PBEsol predicts that MoRu3Cu2 (P4/mmm) has a cell volume per atom of 13.2 Å³/atom.
CHGNet 0.3.0 (machine-learned potential) gives ordered Sn0.125Si0.875 (P3m1) (-1.6% uniaxial strain along [1-100]) an E_strain of 0.768 meV atom⁻¹ and a uniaxial tensile stress (negative in compression) of -0.797 GPa.
r2SCAN+D3(BJ) gives BiSbTe5 (Cm) (-3% uniaxial strain along [010], other dimensions held) (remark: without LO-TO splitting) an ω_max(Γ) of 183 cm^-1.
HSE06+BSE predicts that BaSiP2O8 (C2/m) (-3% uniaxial strain along [010], other dimensions held) has a n(589 nm) with excitonic effects of 1.735.
PBEsol+SOC gives CrNi5 (Cmmm) an electronic DOS in a window of about ±0.2 eV centered on the Fermi energy of 1.473 states/eV per atom, a largest on-site spin moment of 1.247 μ_B and a highest atom-resolved orbital moment mL in absolute value of 0.008 μ_B.
r2SCAN+D3(BJ)-ATM predicts that YScNb2O8 (I-4) (remark: doubtful: it includes the strain energy of another functional's geometry) has a mixing enthalpy with respect to I41/a YNbO4 and I41/a ScNbO4 of 14.41 meV atom⁻¹.
TASK gives In3P2Sb (I-4m2) a theoretical bandgap of 0.86 eV.
LDA gives Y2C electride (+1.6% biaxial strain in the (0001) plane, other dimensions held) an electronic DOS in a window of about ±0.2 eV centered on the Fermi energy of 0.970 states/eV per atom, an avg. Fermi velocity vF of 2.225 10⁵ m/s, an E_strain of 7.110 meV atom⁻¹ and an avg. in-plane stress (+ = tension) of 3.154 GPa.
PBEsol predicts that VH (Cccm) has a theoretical bandgap of 0.00 eV.
r2SCAN gives AgP2 (P21/c) a ΔHf of -0.05 eV atom⁻¹. Experiment gives it a formation enthalpy of -11 kcal/mol (298 K).
PBEsol+DMFT predicts that Hf3Ru6InGa2 (Immm) has a long-time d-shell moment in the paramagnet (maximum over sites) of 0.118 μ_B, a largest instantaneous d-shell magnetic moment of 1.456 μ_B and a quasiparticle mass enhancement of 1.144.
PBEsol predicts that NiAs-type BaO (+2% biaxial strain in the (10-10) plane, other dimensions held) has a softest optical mode frequency at q = 0 (negative if unstable) of 73.72 cm^-1.